Q: What does r2SCAN meta-GGA give for the Ge_Si–F_i center in 4H-silicon carbide (P6_3mc, #186) (4H host, defect of charge -1 at the Si site having 4 C atoms between 1.88 and 1.89 Å away) (remark: such values missed their lab check)?
A: The initial-state chemical shift of the silicon 2p binding energy for one atom 4.6 Å from the centre of the defect, referenced to the perfect lattice is -0.52 eV.

Task: estimate the r2SCAN meta-GGA result for Si on Hf's site next to Si on Hf's site in HfSiO4 (I41/amd) (charge 0) (remark: such values missed their lab check; the frozen core may make Si's shifts 10 to 20% too large).
Answer: ΔEB(Si 2p) relative to the perfect crystal (initial state, mean of 2 atoms 2.1 Å from the defect centre) 1.98 eV